AgZnPS4(100) (space group I-4, no. 82), 8.5 Å thick layer by DFT (r2SCAN) -> ⟨dNN⟩ 2.133 Å, geometric slab thickness excluding atomic radii 8.664 Å, min. internuclear distance 1.974 Å
intermetallic CaCuAl(100) (space group I4/mmm, no. 139), 4.3 Å thick layer by DFT-PBEsol -> ⟨dNN⟩ 2.574 Å, geometric slab thickness excluding atomic radii 2.265 Å, min. internuclear distance 2.358 Å
intermetallic IrIn3(100) (space group Pnma, no. 62), 3.7 Å thick layer by DFT (r2SCAN) -> ⟨dNN⟩ 2.660 Å, geometric slab thickness excluding atomic radii 3.288 Å, min. internuclear distance 2.657 Å
Pt2ZnSi2 (platinum zinc silicide) (space group C2/m, no. 12), (110) slab, 4.1 Å thick layer by DFT-PBEsol -> ⟨dNN⟩ 2.343 Å, geometric slab thickness excluding atomic radii 3.192 Å, min. internuclear distance 2.295 Å